Calculated properties

WHg7As7P6 in R3 by r2SCAN+rVV10 -> ΔHf 0.19 eV atom⁻¹
Ti5Ta3Al2B4C4 in P63/mmc by r2SCAN meta-GGA -> ΔHf -0.86 eV atom⁻¹
Sc8C3O5 in P4132 by r2SCAN meta-GGA -> ΔHf -2.46 eV atom⁻¹
Li3CuAl4Si8O24 in P2 by r2SCAN meta-GGA -> ΔHf -2.93 eV atom⁻¹
CsRh4Ge3 in R-3m by r2SCAN+rVV10 -> ΔHf -0.33 eV atom⁻¹
RuPtGa3 in I4mm by r2SCAN meta-GGA -> ΔHf -0.43 eV atom⁻¹
ScBO3 in C2/c by r2SCAN meta-GGA -> ΔHf -3.25 eV atom⁻¹
alpha-TiAu by r2SCAN meta-GGA -> ΔHf -0.47 eV atom⁻¹
YZr8N9 in I4/mmm by r2SCAN meta-GGA -> ΔHf -1.93 eV atom⁻¹
ordered Cs0.5Rb0.5Sc2Hf2N5 in P2/m by r2SCAN meta-GGA -> ΔHf -1.78 eV atom⁻¹
BaSrPdTiO6 in F-43m by r2SCAN meta-GGA -> ΔHf -2.51 eV atom⁻¹
ordered Sn0.1Si0.9 in P21 by r2SCAN meta-GGA -> ΔHf 0.05 eV atom⁻¹